DFT results

ZrVF6 [Fm-3m, cubic] by DFT-PBEsol => energy width W of the d bands nearest the Fermi level 0.47 eV, magnitude of the largest tight-binding hopping matrix element of the frontier d bands 0.059 eV, energy spread of the frontier d-orbital levels 0.00 eV
FePdF5 [P21/c, monoclinic] by DFT-r2SCAN (remark: the magnetic order is undecided) => largest atomic magnetic moment 3.88 μB, volume magnetization μ_0M 0.00 T